Compound; System; Functional; Remark; Result
bare Co(0001) slab; N atom (bonded to 2 H and C, and to Co of the surface) of intact adsorbed BuNH2, coverage 1.19 per nm²; r2SCAN+rVV10; -; "r(N-H) 1.02 Å; r(N-C) 1.48 Å; d(N–Co_surf) 2.10 Å; height above the topmost non-hydrogen atom of the adsorbate-free surface 2.3 Å"
α-cristobalite SiO₂(101) with a surface NH₂ density of 4.9 nm⁻²; "surface N atom (bonded to H and Si, and to Si of the adsorbate; donating an H bond to N; level with the adsorbate-free surface's top heavy atom) beside the adsorbed product of the step N-H* + Si2Cl6 → N-Si(SiCl3)Cl2* + HCl (SiCl3 = trichlorosilyl), coverage 0.61 per nm²"; r2SCAN+rVV10; "one of several forms of this termination; the surface is metastable, as it has a lower form; the product may have lower forms"; "r(N-H) 1.03 Å; r(N-Si) 1.72 Å; N–Si bond length to the adsorbate 1.69 Å; hydrogen-bond distance from the donated H to the N acceptor 2.26 Å"